diamond (carbon), (Al_C–Be_C) defect complex, charge 0, spin 1/2, about Cs symmetry, nucleus: C with 3 C at 1.50 to 1.51 Å and 1 Al at 1.97 Å, with the most spin by hybrid DFT (HSE06) => carbon-13 contact hyperfine coupling 81.6 MHz, b(¹³C) (where A∥ = a + 2b) 43.1 MHz, net spin within the atom's Voronoi cell 0.366 electrons, s-projected spin magnetization within the atom's PAW sphere 0.019 electrons, p-orbital spin population in the atom's PAW sphere 0.234 electrons
4H-silicon carbide in P63mc, no. 186, (Cl_C–Mg_Si) defect complex, 4H polytype, charge 0, spin 1/2, on the hexagonal site of C and the quasi-cubic site of Si, about C1 symmetry, nucleus: C with 4 Si at 1.83 to 1.90 Å, 1.83 Å from the atom with the most spin, the higher in isotropic coupling's size of 2 such by DD-PBE0 on HSE06 geometries => carbon-13 contact hyperfine coupling 27.8 MHz, b(¹³C) (where A∥ = a + 2b) 2.11 MHz, net spin within the atom's Voronoi cell 0.031 electrons